Simulation summary

gas-phase ion-pair formation e⁻ + YMe2 → YMe⁺ + CH3⁻ + e⁻ by PBE0-D3(BJ)//ωB97X-D3(BJ) (remark: not checked against measurements) => 0 K thermochemical threshold energy 8.57 eV
reaction CF3(g) + e⁻ → CF2⁺(g) + F⁻(g) + e⁻ by ωB97M-V//ωB97X-D3(BJ) (remark: not checked against measurements) => 0 K thermochemical threshold energy 11.59 eV